Computed values

With DFT (PBEsol), we obtain for B3-type GaN with cation-site occupancies of 12.5% Li and 25% Zr (fully relaxed, single Ga₃₀Zr₁₂Li₆N₄₈ SQS) (remark: not checked against measurements) an energy relative to the wurtzite phase of 93.8 meV per formula unit. With DFT (r2SCAN), we obtain for layered hexagonal (held flat) AlN with C on 4.17% of the anion sites and O on 4.17% of the anion sites (supercell of Al₄₈C₂N₄₄O₂, σ_ij = 0 for all components) (remark: not checked against measurements) an energy relative to the wurtzite phase of 212.8 meV per formula unit. Calculations on rock salt Al0.67Sc0.33N with C on 2.08% of the anion sites and O on 2.08% of the anion sites (fully relaxed, single Al₃₂Sc₁₆CN₄₆O SQS) with HSE06 on r2SCAN+rVV10 geometries (remark: the same calculation in r2SCAN+rVV10 missed its lab check) yield an energy relative to the wurtzite phase of 116.5 meV per formula unit. With HSE06 on r2SCAN+rVV10 geometries, we obtain for zinc blende GaN with Be on 16.7% of the cation sites and Si on 16.7% of the cation sites (stress-free, one quasi-random Ga32Be8Si8N48 cell) (remark: not checked against measurements) an energy relative to the wurtzite phase of -12.1 meV per formula unit. With HSE06 on r2SCAN+rVV10 geometries, we obtain for B1-phase ZnS with Ca occupying 41.7% of cation sites (fully relaxed, single Zn₂₈Ca₂₀S₄₈ SQS) (remark: the same calculation in r2SCAN+rVV10 missed its lab check) an energy relative to the wurtzite phase of 105.9 meV per formula unit. With DFT (LDA), we obtain for B1-phase GaN with Fe occupying 4.17% of cation sites (fully relaxed, single Ga₄₆Fe₂N₄₈ SQS) (remark: the same calculation in r2SCAN+rVV10 missed its lab check) an energy relative to the wurtzite phase of 833.5 meV per formula unit. Calculations on cubic (zinc blende) AlN with 8.33% cation substitution by Si and 8.33% anion substitution by C (fully relaxed, single Al₄₄Si₄C₄N₄₄ SQS) with DFT (r2SCAN) (remark: not checked against measurements) yield an energy relative to the wurtzite phase of 34.7 meV per formula unit. Calculations on B1-phase GaN with Cr occupying 8.33% of cation sites (fully relaxed, single Ga₄₄Cr₄N₄₈ SQS) with r2SCAN+rVV10 (remark: this method missed its lab check; an electronic state is unsure) yield an energy relative to the wurtzite phase of 679.1 meV per formula unit.